Computed values

compound; symmetry; case; theory; remark; result
Ga3N2P; Cm, No. 8; substitutional arsenic on the nitrogen site (site 3 of 4), 1 in 12; DFT (r2SCAN); -; "lattice parameter a 12.84 Å; lattice constant b 3.451 Å; unit-cell edge length c 8.162 Å; average distance from the dopant site to its 4 nearest neighbors 2.329 Å; volume change per atom 4.255 %"
Ag3Cu; P4/nmm, No. 129; -; mBEEF; -; electronic DOS in a window of about ±0.2 eV centered on the Fermi energy 0.273 states/eV per atom
Mo4SSe5Te2; P3m1, No. 156; neutral tellurium vacancy defect (site 2 of 2), 36-atom cell; r²SCAN+D3(BJ); -; "mean outward relaxation of the nearest neighbours around the defect -0.013 Å; largest host-atom relaxation distance 0.029 Å"
(100)-oriented InAl2P2Sb surface; Imm2, No. 44; 12.3 Å film; r²SCAN+D3(BJ)-ATM; -; calculated lowest direct bandgap 1.374 eV
marrite (AgPbAsS3); -; substitutional iodine on the sulfur site (3-fold site), 1 in 12; DFT (PBEsol); -; ΔE_sub 0.36 eV
Zn2SnSiN4; Pmn21; -; r²SCAN+D3(BJ)-ATM; -; volume 11.6 Å³ per atom
Ba6PdAu2Ag; R3; neutral Pd-on-Au antisite (7-fold site), 30-atom cell, from the pure elements; DFT (r2SCAN); -; defect formation enthalpy ΔHf 0.44 eV
Nb3MoRu; Cmcm; (010) surface, 16.1 Å film; r²SCAN+SOC; -; electronic DOS in a window of about ±0.2 eV centered on the Fermi energy 0.816 states/eV per atom
(10-10)-oriented MgIn2 surface; P-62m, No. 189; 4.8 Å film; DFT-LDA; doubtful; electronic DOS in a window of about ±0.2 eV centered on the Fermi energy 0.533 states/eV per atom
(100)-oriented Nb2Co2In surface; P4/mbm, No. 127; 14.0 Å film; PET-OMat-S (machine-learned potential); -; surface energy per unit area 1.93 J/m^2
HfZrTiPd2Ni2As4; Pm, No. 6; neutral hafnium vacancy defect, 44-atom cell; DFT (PBEsol); -; calculated energy separation between the highest filled and lowest empty states 0.000 eV
(11-20)-oriented ZnIn4P4S surface; R3m, No. 160; 6.2 Å film; DFT (PBEsol); -; conduction band minimum below the vacuum level 4.64 eV
In2Al3As5; Cm; (010) surface, 8.3 Å film; DFT (r2SCAN); -; conduction band minimum below the vacuum level 3.95 eV
CaLa2Ru; C2/m; neutral H interstitial, 24-atom cell, from the pure elements; r²SCAN+SOC; -; defect formation enthalpy ΔHf -0.80 eV
Hf2SiGeO8; I-4m2, No. 119; -; DFT (PBEsol); -; bulk modulus K 225 GPa
Ti15Te10Br2; P-1; far pair; DFT (PBEsol); -; "electronic DOS in a window of about ±0.4 eV centered on the Fermi energy 0.753 states/eV per atom; energy of the pair relative to the two isolated defects -0.015 eV"
Nb4Co4SiGe3; P-43m; -; DFT (r2SCAN); -; conduction-band effective mass 0.26 m_0
BaCu2HfSe4; I222; (001) surface, 12.7 Å film; DFT (PBEsol); -; conduction band minimum below the vacuum level 3.70 eV
A15 Ta3Au; Pm-3n, No. 223; substitutional copper on the tantalum site, 1 in 24; SevenNet-l3i5 (machine-learned potential); -; ΔE_sub 0.89 eV
RhPd2Cu9; P4/mmm, No. 123; neutral rhodium vacancy defect, 48-atom cell, from the pure elements; WC; doubtful: it includes the strain energy of another functional's geometry; defect formation enthalpy ΔHf 1.33 eV
Mg4CdZnSe6; P2/m, No. 10; neutral selenium vacancy defect (site 2 of 4), 48-atom cell, from the pure elements; PET-OMAD-S+D3(BJ) (machine-learned potential); -; defect formation enthalpy ΔHf 2.67 eV
Pb4Sn2S2TeSe3; Cm, No. 8; -; DFT (PBEsol); -; volume 27.5 Å³ per atom
FeGa3 (iron trigallide); P4_2/mnm, No. 136; substitutional rhodium on the gallium site (2-fold site), 1 in 24; DFT (PBEsol); -; ΔE_sub 1.45 eV
Zr5FeZn4; P4/mmm; -; hybrid DFT (HSE06); -; calculated bandgap energy 0.00 eV